{"formula": "Co3 Fe2 Ni3", "sg": "P-4m2, No. 115", "case": "-3% biaxial strain in the (001) plane", "xc": "PBE", "net magnetization [μ_B/atom]": 1.50}
{"formula": "Co1 Cu1 Ge1 Si1", "sg": "Pm, No. 6", "case": "-0.8% uniaxial strain along [010]", "xc": "PBEsol", "lattice parameter a [Å]": 5.288, "length of lattice vector b [Å]": 3.359, "lattice parameter c [Å]": 5.814, "ρ [g/cm³]": 7.178, "mean distance to the closest neighbouring atom [Å]": 2.310, "smallest first-neighbour distance of germanium [Å]": 2.310}
{"formula": "Ga1 In5 P6", "sg": "P3m1, No. 156", "xc": "GFN1-xTB (tight binding)", "C44 [GPa]": 21.79}
{"formula": "TiVCN", "sg": "R3m", "xc": "r2SCAN", "DOS near EF (about ±0.2 eV) [states/eV per atom]": 0.412, "mean Fermi velocity ⟨vF⟩ [10⁵ m/s]": 4.396}